InPS4 in P21/c, no. 14 / r2SCAN+rVV10 / in-plane electron effective mass: 0.69 m_e / electron density-of-states effective mass: 0.75 m_e / conduction band effective density of states N_c at 300 K: 1.6e+19 cm⁻³ / spacing of the two lowest CBs: 0.56 eV / hole effective mass: 2.1 m_e / in-plane hole mass: 1.5 m_e
Lu(IO3)3 in P21/c, no. 14 / r2SCAN meta-GGA / in-plane electron effective mass: 2.8 m_e / electron density-of-states effective mass: 4.8 m_e / conduction band effective density of states N_c at 300 K: 2.6e+20 cm⁻³ / spacing of the two lowest CBs: 0.00 eV / hole effective mass: 9.7 m_e / in-plane hole mass: 12 m_e
NpH3CPO5 in P-1, no. 2 / r2SCAN+rVV10 / in-plane electron effective mass: 6.1 m_e / electron density-of-states effective mass: 10 m_e / conduction band effective density of states N_c at 300 K: 8.4e+20 cm⁻³ / ΔE to next CB (same spin): 0.14 eV / m_h* (DOS): 41 m_e / VB effective density of states at 300 K: 6.5e+21 cm⁻³
BaTe2F10 in C2/c / r2SCAN+rVV10 / in-plane electron effective mass: 1.2 m_e / electron density-of-states effective mass: 2.2 m_e / conduction band effective density of states N_c at 300 K: 8e+19 cm⁻³ / spacing of the two lowest CBs: 0.19 eV / hole effective mass: 3.4 m_e / in-plane hole mass: 4.1 m_e